Simulation summary

* Pt(111) with adsorbed O3 and no other surface species or termination layer, coverage 0.94 per nm², intact: vdW-DF2 (remark: at best metastable, as a reacted form is lower in r2SCAN+rVV10) shortest bond length between an O atom of the adsorbate and an Pt atom of the surface 2.06 Å